Cl1 F1 Sr1 (space group P6_3/mmc), on the lattice of SrFBr by PBEsol -> lowest optical phonon at the zone centre (negative if imaginary) 26.61 cm⁻¹
Cd1 Cl1 I2 Mg2 P1 (space group P4/mmm) by PET-OMAD-S (machine-learned potential) -> lowest optical phonon at the zone centre (negative if imaginary) -87.71 cm⁻¹
MgZnO2 (space group P4/mmm), +2% biaxial strain in the (001) plane by PBE -> lowest optical phonon at the zone centre (negative if imaginary) 155.4 cm⁻¹, mean electronic relative permittivity 4.374
Br2 Cl3 Cu5 (space group Immm) by GFN1-xTB (tight binding) -> lowest optical phonon at the zone centre (negative if imaginary) 55.43 cm⁻¹